interstitial C near the interface of SiO2 on 4H-SiC(11-20), 2.2 Å into the amorphous SiO2 from interface 1, bonded to 1 O + 1 Si at charge +2, bonded to 1 O + 2 Si at charge -2
functional: DFT-HSE06
remark: one site in one model; one charge is only metastable; includes a wider rearrangement of the stack; not converged with the cell's size; this method missed its lab check
vertical -2 → -1 trap level referenced to the VBM of 4H-SiC: 3.44 eV
Franck-Condon shift in the final state of the -2 → -1 charge transition: 0.84 eV
configuration-coordinate difference ΔQ between the -1 and -2 charge states: 2.8 amu^½ Å